| crystal | system | functional | remark | effective charge of a metal atom over its polar displacement [e] |
|---|---|---|---|---|
| an NbOI2-type monolayer of NbOFCl (F above, Cl below) | relaxed from a polar start | PBEsol | not checked against measurements; another form is lower than the polar one | 10.3 |